| formula | symmetry | case | functional | remark | result | expt. |
|---|---|---|---|---|---|---|
| Ag2GeHgS3Te (010) surface | Cm | slab thickness = 8.0 Å | HSE06 | - | calculated direct band gap 2.201 eV | - |
| Al2MoO6 | P42/mnm | (001) surface, 8.6 Å film | PBEsol | - | calculated direct band gap 1.604 eV | - |
| Ag2SiTe3 | Cc | - | r2SCAN | - | calculated direct band gap 0.617 eV | - |
| MgMn2O8 | P-3m1 | sheet, 2 layers | HSE06+D3 | - | calculated direct band gap 3.105 eV; hole eff. mass (directional harmonic avg.) 1.890 mₑ | - |
| Ge3SiSn2 (100) surface | I-4m2 | slab thickness 8.4 Å, H-passivated | HSE06 | - | calculated direct band gap 1.235 eV | - |
| wolframite-type gallium niobate | - | - | PBEsol | - | calculated direct band gap 3.247 eV | - |
| Ga2AsSb | I-42d | (110) surface, 6.3 Å film | PBEsol | doubtful: the gap is so narrow that the bands may be crossed or inverted | calculated direct band gap 0.437 eV | bulk GaAs0.5Sb0.5 (alloy, F-43m): band gap = 0.81 eV |
| Hf2S7Se3Zr3 | Cm | isolated sheet, number of layers: 2 | MS0 | - | calculated direct band gap 1.150 eV | - |
| Al4As3GaP2 (100) surface | I-4m2 | slab thickness = 5.9 Å | HSE06 | - | calculated direct band gap 1.161 eV | - |
| SrAu2SnSe4 | I222 | (010) surface, 7.9 Å film | HSE06 | - | calculated direct band gap 2.074 eV | - |
| Al4As4GaSb (100) surface | I-4m2 | slab thickness = 8.2 Å | PBEsol | - | calculated direct band gap 1.101 eV | - |
| NaAuSe2 | P21/c | - | vdW-DF-cx | - | calculated direct band gap 0.988 eV | - |
| Cd2CuInS4 (100) surface | I-42m | slab thickness = 14.1 Å | HSE06 | - | calculated direct band gap 1.865 eV | - |
| CsI3Zn (110) surface | C2/m | slab thickness = 8.2 Å | HSEsol | - | calculated direct band gap 4.462 eV | - |
| CaHgO2 (11-20) surface | P6_3/mmc | slab thickness = 8.9 Å | HISS | - | calculated direct band gap 4.366 eV | - |
| AlAs5B2Ga2 (11-20) surface | R3m | slab thickness = 3.7 Å | r2SCAN | - | calculated direct band gap 1.824 eV | - |